Computed values

B3LYP-D4/C-PCM predicts that the first activated complex formed as H3PO4 splits the gallium–oxygen bond of GaF2(H2O)-OGa(OH)2(H2O) (a cluster mimicking Ga2O3) in aqueous solution (3 further explicit waters, etchant at 1 mol/L, a path on which the metal first binds the new group; at this point: Ga-O forms) has a Ga(central)–O(leaving) bond length of 1.944 Å, a magnitude of the imaginary wavenumber of 60 cm-1, a length of the partially formed Ga-O bond of 2.879 Å and a ∠(forming bond, bond to LG) of 77 degrees.
B3LYP-D4/C-PCM gives the first intermediate in the aqueous cleavage of the Ga-O bond of Ga(OH)2(H2O)-OZn(OH)(H2O)2 (a cluster model of an oxide of In, Ga, Zn or Sn, such as IGZO or ITO) by oxalic acid (3 further explicit waters, etchant at 1 mol/L, a path on which the metal first binds the new group; at this point: with the bond whole and a new group other than water on the metal) a Ga(central)–O(leaving) bond length of 1.867 Å.
B3LYP-D4/C-PCM gives the first activated complex formed as HF splits the gallium–oxygen bond of GaF2(H2O)-OGa(OH)2(H2O) (a cluster mimicking Ga2O3) in aqueous solution (3 further explicit waters, etchant at 1 mol/L, a path on which the metal first binds the new group; at this point: Ga-F forms and H transfer) a Ga(central)–O(leaving) bond length of 1.936 Å, a magnitude of the imaginary wavenumber of 81 cm-1, a length of the partially formed Ga-F bond of 2.913 Å and a ∠(forming bond, bond to LG) of 78 degrees.
B3LYP-D4/C-PCM predicts that the first activated complex formed as H3PO4 splits the gallium–oxygen bond of Ga(OH)2(H2O)-OGa(OH)2(H2O) (a cluster mimicking Ga2O3) in aqueous solution (3 further explicit waters, etchant at 1 mol/L, a path on which the metal first binds the new group; at this point: Ga-O forms) has a Ga(central)–O(leaving) bond length of 1.904 Å, a magnitude of the imaginary wavenumber of 73 cm-1, a length of the partially formed Ga-O bond of 2.842 Å and a ∠(forming bond, bond to LG) of 83 degrees.
B3LYP-D4/C-PCM predicts that the first intermediate in the aqueous cleavage of the Ga-O bond of [Ga(OH)3-OSi(OH)3]⁻ (a cluster model of a silicate of Ga) by HF with H3O⁺ (3 further explicit waters, etchant at 1 mol/L, its parts already together, a path on which the metal first binds the new group; at this point: with the bond whole and a new group other than water on the metal) has a Ga(central)–O(leaving) bond length of 1.844 Å, an internuclear separation R(Ga–F) of the new bond of 1.830 Å and a ∠(new bond, bond to LG) of 115 degrees.
B3LYP-D4/C-PCM gives GaF2(H2O)-OGa(OH)2(H2O) (Ga2O3 cluster model) + HF + H3O⁺ at TS1 of aqueous Ga-O bond cleavage (3 further explicit waters, etchant at 1 mol/L, its parts already together, a path on which the metal first binds the new group; at this point: Ga-F forms and H transfer) a Ga(central)–O(leaving) bond length of 1.875 Å, a magnitude of the imaginary wavenumber of 75 cm-1, a length of the partially formed Ga-F bond of 2.733 Å and a ∠(forming bond, bond to LG) of 69 degrees.
ωB97X-D3(BJ) predicts that gaseous Ga(OH)⁺ (doublet, cation of: hydroxogallium) has a distance between Ga and O of 1.757 Å.
B3LYP-D4/C-PCM predicts that the transition state in the aqueous cleavage of the Ga-O bond of [Ga(OH)3-OSi(OH)3]⁻ (a cluster model of a silicate of Ga) by OH⁻ (3 further explicit waters, etchant at 1 mol/L, hydrolysis; at this point: Ga-O breaks) (remark: continuum solvation is poor at so high a charge) has a Ga(central)–O(leaving) bond length of 2.633 Å and a magnitude of the imaginary wavenumber of 104 cm-1.
ωB97X-D3(BJ) gives gaseous Ga(OAc)3 (name: tris(acetato)gallium) a center–ligand internuclear distance R(Ga–O) of 2.008 Å, a narrowest O–Ga–O angle of 65 degrees and a maximum O-Ga-O angle of 158 degrees.
B3LYP-D4/C-PCM gives the second transition state in the aqueous cleavage of the Ga-O bond of Ga(OH)2(H2O)-OSi(OH)3 (a cluster model of a silicate of Ga) by F⁻ (3 further explicit waters, etchant at 1 mol/L, a path on which the metal first binds the new group; at this point: 2 H transfers) a Ga(central)–O(leaving) bond length of 2.030 Å and a magnitude of the imaginary wavenumber of 123 cm-1.
B3LYP-D4/C-PCM gives the second intermediate in the aqueous cleavage of the Ga-O bond of Ga(OH)2(H2O)-OGa(OH)2(H2O) (a cluster model of Ga2O3) by H2O2 (keeping its O-O bond) (3 further explicit waters, etchant at 1 mol/L, a path on which the metal first binds the new group; at this point: with the bond whole and a new group other than water on the metal) a Ga(central)–O(leaving) bond length of 1.909 Å.